DFT results

At the HISS level, Cu_Si in sinoite (Si2N2O) (μ_tot(q = 0) = 3 μB, μ_tot(q = -1) = 2 μB) (remark: such values missed their lab check) shows an emission FWHM at 0 K for electron capture in charge state 0 of 0.62 eV and an emission FWHM at 0 K for hole capture in charge state -1 of 0.56 eV.

According to DFT (r2SCAN), the Sc_Si–C_i pair in 4H-SiC [P63mc, #186] (quasi-cubic (k) Si site, total magnetic moment 1 μB for q = 0 and 0 μB for q = -1, metastable configuration for q = -1) (remark: such values missed their lab check) has an emission FWHM at 0 K for hole capture in charge state -1 of 0.44 eV.

At the hybrid DFT (HSE06) level, the Sc_Al–V_Al pair in 2H-AlN (spin magnetic moments of 2 and 3 μB in charge states +1 and 0, respectively, metastable in charge state 0) (remark: the spin is unsure; may be a broken-symmetry spin state; the pair isn't bound at some charges; such values missed their lab check) shows an emission FWHM at 0 K for electron capture in charge state +1 of 0.42 eV.

According to hybrid DFT (HSE06), W on Al's site in alpha-Al2O3 [R-3c] (net spin 0 μB at charge +3 and 1 μB at charge +2) (remark: a lower state was found; such values missed their lab check) has an emission FWHM at 0 K for hole capture in charge state +2 of 0.73 eV.

According to hybrid DFT (HSE06), the O_N–V_N pair in beta-Si3N4 (3-fold Si-coordinated N site (mean distance 1.73 Å) and 3-fold Si-coordinated N site (mean distance 1.74 Å), total magnetic moment 0 μB for q = 0 and 1 μB for q = -1, metastable configuration for q = 0) (remark: such values missed their lab check) has an emission FWHM at 0 K for electron capture in charge state 0 of 0.56 eV and an emission FWHM at 0 K for hole capture in charge state -1 of 0.50 eV.

According to HISS, Co_Sn in rutile SnO2 [P42/mnm, #136] (μ_tot(q = +1) = 2 μB, μ_tot(q = 0) = 1 μB) (remark: the spin is unsure; a lower electronic state was found; such values missed their lab check) has an emission FWHM at 0 K for electron capture in charge state +1 of 0.52 eV.

At the hybrid DFT (HSE06) level, the Al_Si–Zr_Si pair in α-quartz SiO2 (μ_tot(q = 0) = 1 μB, μ_tot(q = -1) = 0 μB) (remark: the pair isn't bound at some charges; such values missed their lab check) shows an emission FWHM at 0 K for electron capture in charge state 0 of 0.69 eV.

At the HISS level, As_Ga in β-Ga2O3 [C2/m, #12] (Ga site with O coordination number 4 and average bond distance 1.84 Å, supercell moment 0 μB for charge +2, 1 μB for charge +1) (remark: one charge is never the lowest (negative U); the host also self-traps holes; such values missed their lab check) shows an emission FWHM at 0 K for hole capture in charge state +1 of 0.74 eV.